* Cs2Fe2TeI7 (P1), pair in the close arrangement: WC (remark: not the ground state) total spin magnetic moment of the cell 20 Bohr magnetons, largest atomic spin magnetic moment 3.669 Bohr magnetons